Simulation summary

Q: What does DFT (r2SCAN) give for Cs3F2I [P-3m1, No. 164] (remark: without LO-TO splitting)?
A: The ω_max(Γ) is 190 cm^-1.

Task: estimate the r2SCAN+rVV10 result for HfTe2 [P6_3mc, No. 186] ((0001) plane strained biaxially by -1%) (remark: without LO-TO splitting).
Answer: ω_max(Γ) 191 cm^-1